DFT-PBEsol gives a neutral Cu interstitial defect (Cuᵢ) in FeCa₆N₅ (space group No. 193) (pure-element reservoirs, 24-atom supercell) a formation enthalpy of 1.48 eV.
DFT (LDA) gives the neutral Cd self-interstitial (Cdᵢ) in Zn₂HgCdSe₄ (space group No. 111) (pure-element reservoirs, 32-atom supercell) (remark: doubtful: it includes the strain energy of another functional's geometry) a formation enthalpy of 1.31 eV.
DFT-HSE06 gives neutral antisite Mg on the Ge sublattice (MgGe) in Zn₂MgSrGe₂ (space group No. 164) (pure-element reservoirs, 24-atom supercell) (remark: doubtful: it includes the strain energy of another functional's geometry) a formation enthalpy of 1.73 eV.
DFT-r2SCAN predicts that neutral antisite Ir on the Rh sublattice (IrRh) in Rh₃Ir₃Ti₂ (space group No. 187) (pure-element reservoirs, 24-atom supercell) has a formation enthalpy of -0.10 eV.
r²SCAN+D3(BJ)-ATM gives neutral antisite Cd on the Ga sublattice (CdGa) in Ga₂CdSiO₆ (space group No. 164) (pure-element reservoirs, 40-atom supercell) a formation enthalpy of 4.22 eV.
mBEEF gives a neutral La vacancy (8-fold site) in La3In3Ga (space group P-1) (28-atom cell, from the pure elements) (remark: doubtful: it includes the strain energy of another functional's geometry) a formation enthalpy of 2.82 eV.
PET-OMat-S (machine-learned potential) predicts that a neutral In vacancy (VIn) (site 2 of 5) in Al₃In₅As₈ (space group No. 8) (pure-element reservoirs, 32-atom supercell) has a formation enthalpy of 3.04 eV.
r²SCAN+D3(BJ) gives the neutral Sb self-interstitial (Sbᵢ) in Bi₄Sb₂SeTe₈ (space group No. 156) (pure-element reservoirs, 45-atom supercell) a formation enthalpy of 2.40 eV.
DFT-r2SCAN gives a neutral Si-on-Sn antisite (site 1 of 2) in Sn3Si5 (space group P-4m2) (32-atom cell, Sn-rich) (remark: doubtful: it includes the strain energy of another functional's geometry) a formation enthalpy of -0.45 eV.
DFT-HSE06 predicts that a neutral Ru-on-Li antisite in LiRuO3 (space group C2/m) (30-atom cell, from the pure elements) (remark: doubtful: it includes the strain energy of another functional's geometry) has a formation enthalpy of 1.34 eV.
DFT-HSE06 gives a neutral Mg vacancy (VMg) (8-fold site) in AlMg₃Sr₄ (space group No. 123) (pure-element reservoirs, 32-atom supercell) (remark: doubtful: it includes the strain energy of another functional's geometry) a formation enthalpy of 0.52 eV.
DFT-HSE06 gives the neutral P self-interstitial (Pᵢ) in La₄SbP₂Se (space group No. 10) (pure-element reservoirs, 32-atom supercell) (remark: doubtful: it includes the strain energy of another functional's geometry) a formation enthalpy of 1.62 eV.